DFT results

Task: estimate the HISS result for a monoclinic Mg2Sn2GeO8(100) slab (C2/m) (d_slab = 15.0 Å) (remark: doubtful: it includes the strain energy of another functional's geometry).
Answer: surface energy σ 0.78 J m-2

Task: estimate the vdW-DF2 result for a rhombohedral lead hafnate(11-20) slab (R-3) (d_slab = 8.5 Å) (remark: doubtful: it includes the strain energy of another functional's geometry).
Answer: surface energy σ 0.81 J m-2